First-principles data

Gd3O4 (P21/c)
functional: r2SCAN
volume: 17.1 Å³ per atom

La2SbO5 (P-1)
functional: r2SCAN+rVV10
density: 6.28 g/cm³
energy above competing phases: 75 meV/atom